Calculated properties

| compound | space group | system | functional | remark | result |
|---|---|---|---|---|---|
| CaAu2In | Fm-3m | gold-site gallium (Ga_Au), 1 of 16 replaced | LDA | doubtful: it includes the strain energy of another functional's geometry | ΔE_sub 0.55 eV |
| La2Pd2Sn | P4/mbm | (101) surface, 12.2 Å film | r2SCAN | - | avg. NN distance rNN 2.867 angstrom; slab thickness d between the centres of the outermost atoms 11.42 angstrom; minimum nearest-neighbour distance 2.696 angstrom |
| In3AlP4 | R-3m | neutral vacancy on the phosphorus sublattice (V_P) (next to 3 Al and 3 In), supercell size: 32 atoms | r2SCAN | - | near-Fermi-level density of states (DOS, window half-width ≈ 0.4 eV) 0.290 states/eV per atom |
| Mn2AuS4 | Fd-3m | gold-site copper (Cu_Au), 1 of 4 replaced | PBEsol | - | near-Fermi-level density of states (DOS, window half-width ≈ 0.4 eV) 0.526 states/eV per atom; spin polarisation in the vicinity of the Fermi level -60.97 %; net spin magnetic moment per cell 19.82 Bohr magnetons; maximum local spin moment 2.372 Bohr magnetons |
| PtTe2 | P6_3mc | 2D form, 2L | r²SCAN+D3(BJ) | - | near-Fermi-level density of states (DOS, window half-width ≈ 0.2 eV) 0.276 states/eV per atom |
| Nb6IrSn | Pm-3 | tin-site antimony (Sb_Sn), 1 of 4 replaced | r2SCAN | - | a-axis lattice constant 5.218 angstrom; average bond length at the dopant site (12 nearest neighbors) 2.923 angstrom; atomic volume change ΔΩ/Ω0 -0.072 % |
| NiSe | P42/mnm | - | HSE06 | - | near-Fermi-level density of states (DOS, window half-width ≈ 0.2 eV) 0.537 states/eV per atom |
| Sn2Si3C2Ge3 | C2 | - | r2SCAN | - | a-axis lattice constant 11.39 angstrom; length of lattice vector b 5.263 angstrom; cell parameter along the c axis 8.233 angstrom |
| Ti2BN | Cmcm | - | r2SCAN | - | formation energy from the elements -1.46 eV atom⁻¹ |
| BaRh2Cd | Pmmn | - | r2SCAN | - | near-Fermi-level density of states (DOS, window half-width ≈ 0.4 eV) 0.843 states/eV per atom |
| TaNb3Mo | P-1 | tantalum-site vanadium, 1 of 6 replaced | MACE-MPA-0 (machine-learned potential) | - | ΔE_sub 0.21 eV |
| Ta2PdS6 | C2/m | tantalum-site tungsten (W_Ta), 1 of 6 replaced | r²SCAN+D3(BJ) | - | near-Fermi-level density of states (DOS, window half-width ≈ 0.4 eV) 0.156 states/eV per atom |